Task: estimate the HSE06//r2SCAN+rVV10 result for rearranged bare monoclinic ZrO₂(001) after replacement of 0.9 O/nm² with 2 Br each (lateral cell area of 1.07 nm²).
Answer: highest occupied energy level in the top half of the slab with respect to vacuum -8.30 eV and E_LUMO − E_vac for the upper half of the slab -3.46 eV

Task: estimate the r2SCAN+rVV10 result for the fluorinated anatase TiO₂ (101) surface bearing 5.2 terminal F/nm² and 5.2 bridging F/nm², after 5.2 O/nm² were each substituted by 2 F (lateral cell area of 1.16 nm²) (remark: a rebuilt layer, which a real surface needn't reach).
Answer: highest occupied energy level in the top half of the slab with respect to vacuum -9.54 eV and E_LUMO − E_vac for the upper half of the slab -6.68 eV

Task: estimate the HSE06//r2SCAN+rVV10 result for hydroxylated rutile SnO2(110), with 4.7 terminal OH and 4.7 bridging OH per nm², after replacing 0.8 OH per nm² by Br (1.29 nm² cell) (remark: sensitive to the slab's thickness).
Answer: highest occupied energy level in the top half of the slab with respect to vacuum -7.96 eV and E_LUMO − E_vac for the upper half of the slab -5.18 eV

Q: What does r2SCAN+rVV10 give for the GaN(10-10) surface carrying 6.1 adsorbed hydrogen atoms per nm², with no adsorbates beforehand (lateral cell area of 0.99 nm²)?
A: The highest occupied energy level in the top half of the slab with respect to vacuum is -5.89 eV and the E_LUMO − E_vac for the upper half of the slab is -2.86 eV.

Q: What does r2SCAN+rVV10 give for α-quartz SiO₂(0001), first with 9.7 F per nm², then with 0.7 HF per nm² adsorbed on top (lateral cell area of 1.44 nm²) (remark: a rebuilt layer, which a real surface needn't reach)?
A: The highest occupied energy level in the top half of the slab with respect to vacuum is -9.10 eV and the E_LUMO − E_vac for the upper half of the slab is -2.02 eV.

Q: What does HSE06//r2SCAN+rVV10 give for a rearranged form of fluorinated α-Al2O3(1-102), with terminal F and bridging F, after replacing 3.3 O per nm² by 2 F each (lateral cell area of 1.22 nm²) (remark: a rebuilt layer, which a real surface needn't reach)?
A: The highest occupied energy level in the top half of the slab with respect to vacuum is -9.78 eV and the E_LUMO − E_vac for the upper half of the slab is -2.50 eV.